ordered In₀.₅Ga₀.₅Te in No. 61 was studied in the study of doping limits (r²SCAN+rVV10, against HSE06's band edges), where its n-type doping limit below the conduction band minimum equals -0.37 eV and its p-type pinning level E_pin − E_VBM equals -0.71 eV. Rh₂Pd₅Au₆Hg₂Cd₁₂ in No. 65 was studied in PBEsol, where its net magnetic moment μ equals 0.00 Bohr magnetons per atom. TaIr4Ge in Cmmm was studied in r2SCAN, where its net magnetic moment μ equals 0.00 Bohr magnetons per atom. Sc₄Zr₉S₂₄ in No. 12 was studied in r²SCAN+rVV10, where its calculated minimum direct energy gap equals 1.19 eV.